First-principles data

BaPbAlBiO6 in No. 216
functional: SevenNet-l3i5 (machine-learned potential)
remark: doubtful: the cell and its end members may not have kept one structure
energy of mixing from Ba2AlBiO6 and Pb2AlBiO6 in the Fm-3m structure: 5.563 meV/atom